DFT results

Within PBE, the (11-20) surface plane of ordered SnSe0.5Te0.5 (R-3m) (6.5 Å film) (remark: doubtful: it includes the strain energy of another functional's geometry) is found to have an E_surf of 0.38 J/m2.
Within HSE06@PBE, a freestanding sheet of Bi2Sb2S3Te2Se (Cm) (1 layer) is found to have a calculated direct gap E_g,dir of 1.309 eV.
In experiments on bulk MgSiO3 (enstatite, Pbca), the band gap is 8.8 eV (300 K, normal-incidence specular reflectance). Within HSE06@PBE, the (001) surface of bridgmanite (MgSiO3) (Pnma) (9.5 Å film) is found to have a calculated direct gap E_g,dir of 5.472 eV.
Within PBE, Si-site In in Zn2SiGeAs4 (I-4) (1 in 4) is found to have a substitution energy of 0.49 eV.
Within PBEsol, Cs2HF (R-3m) is found to have an average electron effective mass of 0.54 m0.
In the lab, Si0.5Ge0.5 (alloy, amorphous) shows an optical gap of 1.43 eV (film, hydrogenated a-Si,Ge:H, about 50 at.% Ge, magnetron sputtered, Tauc plot). Within r2SCAN, the (11-20) surface plane of wurtzite Si0.5Ge0.5 (11.9 Å film, hydrogen-capped) is found to have a calculated band-gap energy of 1.44 eV.
A neutral vacancy on the Al sublattice in Y2ScAlO6 (R-3) (40-atom cell) was studied in r2SCAN, where its net spin magnetic moment per cell equals 2.999 μ_B and its largest atomic spin magnetic moment equals 0.315 μ_B.
Cd3SSeTe (P3m1) (under -1.5% of biaxial strain in the (0001) plane (on the ordered crystal's own axes)) was studied in PBEsol, where its a-axis length equals 4.270 Å and its c lattice constant equals 10.81 Å.